Calculations on the strontium mercury cadmium oxide Sr₁₆Hg₁₆Cd₃₂O (C2/m) (treated as non-magnetic) with r2SCAN yield a mean atomic volume of 26.2 Å3/atom.